DFT results

1. the reaction HCHO* → CH2* + O* on Ru(0001) precovered with 1.3 dmbd per nm², 1.59 nm² cell, dmbd: 2,3-dimethylbutadiene: RPBE//rev-vdW-DF2 intrinsic activation energy of the surface step, from the adsorbed reactant 0.87 eV, E_a,rev (from separately adsorbed products) 1.97 eV
2. CH2C(O)CHC(CH)O(a) → CH2CCHC(CH)O(a) + O(a) on RuAl(110)-Al/Ru: RPBE//rev-vdW-DF2 intrinsic activation energy of the surface step, from the adsorbed reactant 0.94 eV
3. conversion of adsorbed CH3OH to adsorbed CH3O plus adsorbed hydrogen on Ir(211) covered beforehand by 1.6 hfac per nm², 1.82 nm² cell, hfac: hexafluoroacetylacetonate: RPBE//rev-vdW-DF2 intrinsic activation energy of the surface step, from the adsorbed reactant 0.82 eV, E_a,rev (from separately adsorbed products) 1.21 eV
4. the reaction SiCl3N(CH3)2* → N(CH3)2* + SiCl3* on Ni/Si-terminated NiSi(010) (axes b < a < c): RPBE//rev-vdW-DF2 (remark: a lower path, on which other bonds change too, may exist; only an estimate, as no saddle converged; the reactant is unbound in this method, so this means little) intrinsic activation energy of the surface step, from the adsorbed reactant 0.68 eV